First-principles data

- monoclinic Ge2I6Sr in #12, biaxially strained by +2% in the (001) plane, cell otherwise fixed: rev-vdW-DF2 (remark: doubtful) hole conductivity effective mass (directional harmonic mean) 0.918 m_e
- rhombohedral Mg2Pb3Se5 in #166, (11-20) plane strained biaxially by -1%: r2SCAN strain energy per atom 1.656 meV per atom, direction-averaged in-plane stress σ_ip (positive for tension) -1.013 GPa
- C6Br4O6Ru2 in C2/m, at 8 GPa: PBE0 theoretical lowest direct bandgap 4.124 eV
- Cr5Cu in P4/mmm: PBEsol mean atomic volume 11.3 Å^3/atom
- triclinic ordered RbSbS0.5Se1.5 in #1: r2SCAN mean atomic volume 36.1 Å^3/atom
- monoclinic C12H12Te4 in #12, under 4.5 GPa pressure: rVV10 mean atomic volume 11.1 Å^3/atom
- tetragonal Ba2F2O3Ti in #129: vdW-DF-C09 (remark: doubtful: it includes the strain energy of another functional's geometry) formation energy per atom -3.72 eV per atom
- tetragonal Br2Cl2K2Zn in #139: DD-RSH-CAM theoretical lowest direct bandgap 5.836 eV